Simulation summary

| Formula | Case | Functional | Remark | Result |
|---|---|---|---|---|
| gas-phase reaction MoF6 + Si(NH2)(OSiH3)3 → Mo(NH2)F5 + SiF(OSiH3)3 | second reactant: a molecular model of an amino group on oxide; surface modeled: silicon oxynitride | PBE0-D3(BJ)//ωB97X-D3(BJ) | not checked against measurements | activation enthalpy at 298 K relative to the separated reactants on the singlet surface 14.9 kJ/mol |
| gas-phase reaction Co(MeCp)(chd) + H2 → CoH(chd) + MeCpH | chd: 1,3-cyclohexadiene | r2SCAN-D4//PBE0-D3(BJ) | not checked against measurements; the saddle lies below the separated products; the products need a change of spin; oxidative addition wasn't searched | single-step enthalpy of the transition state relative to separated reactants at 298 K 182.6 kJ/mol |
| gas-phase reaction As(OEt)3 + HF → AsF(OEt)2 + EtOH | - | ωB97M(2)//PBE0-D3(BJ) | not checked against measurements; the barrier from the reactants' complex may be much higher | single-step enthalpy of the transition state relative to separated reactants at 298 K 50.0 kJ/mol |
| gas-phase reaction SiCl4 + H2O → SiCl3(OH) + HCl | - | ωB97M(2)//PBE0-D3(BJ) | not checked against measurements; the barrier from the reactants' complex may be much higher | single-step enthalpy of the transition state relative to separated reactants at 298 K 93.2 kJ/mol |
| gas-phase reaction CH3CH(CH3)OH → CH3CHCH2 + H2O | - | RPBE//PBE0-D3(BJ) | the same calculation in ωB97M-V missed its lab check on main-group barriers | activation enthalpy at 298 K (one step) 228.2 kJ/mol |
| gas-phase reaction BMe2(iPr) → BHMe2 + propene | - | r2SCAN-D4//PBE0-D3(BJ) | the same calculation in ωB97M-V missed its lab check | enthalpy of activation at 298 K (one step) 126.0 kJ/mol |
| gas-phase reaction S(OEt)2 → SH(OEt) + MeCHO | - | CCSD(T)//PBE0-D3(BJ) | not checked against measurements | enthalpy of activation at 298 K (one step) 216.5 kJ/mol |
| the gas-phase reaction W(NtBu)2(NMe2)2 + SiH4 → W(NtBu)2H(NMe2) + SiH3(NMe2) | - | PBE0-D3(BJ) | not checked against measurements; a lower saddle may have been missed | single-step enthalpy of the transition state relative to separated reactants at 298 K 41.9 kJ/mol; S(TS) − ΣS(separated reactants) at 298 K and 1 bar, one step -181 J/(mol K) |
| gas-phase reaction Ni(acac)2 → Ni(acac)(CH3) + CH3C(O)CHCO | acac: acetylacetonate | r2SCAN+rVV10//PBE0-D3(BJ) | the same calculation in ωB97M-V missed its lab check on main-group barriers; the saddle lies below the separated products; a ground state's spin is unsure; a bond opens before this saddle, over an unknown barrier; the products need a change of spin | activation enthalpy at 298 K (one step) 166.3 kJ/mol |
| the gas-phase reaction ZrCp(NMe2)3 → ZrCpH(NMe2)2 + MeN=CH2 | - | ωB97M(2)//PBE0-D3(BJ) | not checked against measurements | enthalpy of activation at 298 K (one step) 184.4 kJ/mol |
| gas-phase reaction HN(CH3)2 + Si(OCH3)(OSiH3)3 → Si(OH)(OSiH3)3 + N(CH3)3 | second reactant: a molecular model of a methoxy group; surface modeled: silica | PW6B95-D3(BJ)//ωB97X-D3(BJ) | not checked against measurements | activation enthalpy at 298 K relative to the separated reactants on the singlet surface 249.3 kJ/mol |
| gas-phase reaction Y(OEt)3 + NH3 → Y(NH2)(OEt)2 + EtOH | - | PBE0-D3(BJ) | not checked against measurements; the saddle lies below the separated products; the reactants first form a complex; the barrier from the reactants' complex may be much higher | single-step enthalpy of the transition state relative to separated reactants at 298 K -32.7 kJ/mol; S(TS) − ΣS(separated reactants) at 298 K and 1 bar, one step -173 J/(mol K) |
| the gas-phase reaction SnMe(NMe2)3 + NH3 → SnMe(NH2)(NMe2)2 + HNMe2 | - | CCSD(T)//PBE0-D3(BJ) | not checked against measurements; the barrier from the reactants' complex may be much higher | single-step enthalpy of the transition state relative to separated reactants at 298 K 47.3 kJ/mol |
| gas-phase reaction Al(CH3CH(CH3)O)(CH3)2 + Si(CH3)(OSiH3)3 → Al(CH3)3 + Si(OSiH3)3(OCH(CH3)2) | second reactant: a molecular model of a methyl; surface modeled: a low-k organosilicate | PW6B95-D3(BJ)//ωB97X-D3(BJ) | not checked against measurements; another of the model's groups binds in the highest saddle, which may lie too low | activation enthalpy at 298 K relative to the separated reactants on the singlet surface 40.5 kJ/mol |
| addition channel of the gas-phase MoO2Cl2 + Si2H6 reaction leading to MoO(SiH3O)(SiH3)Cl2 | - | PW6B95-D3(BJ)//ωB97X-D3(BJ) | not checked against measurements | activation enthalpy at 298 K relative to the separated reactants on the singlet surface 112.8 kJ/mol |
| gas-phase silylation Pt(MeCp)(CH3)3 + SiH4 → Pt(SiH3)(CH3)3 + MeCpH | MeCpH: 1-methylcyclopentadiene | ωB97M-V//ωB97X-D3(BJ) | not checked against measurements | activation enthalpy at 298 K relative to the separated reactants on the singlet surface 144.5 kJ/mol |